Computed values

α-cristobalite SiO2(101) with 4.9 single silanols per nm², band of the torsion of OH bonded to Si (mixed with the antisymmetric Si-O stretch of O bonded to two Si; one mode per cell) at the reacting site after the step O-H* + SiMe3(NC4H8) → O-SiMe2(NC4H8)* + CH4, 1.6 nm² cell by r2SCAN+rVV10 (remark: not checked against measurements; the product may have lower forms) => infrared intensity (per cell, field normal to the surface) 120 km/mol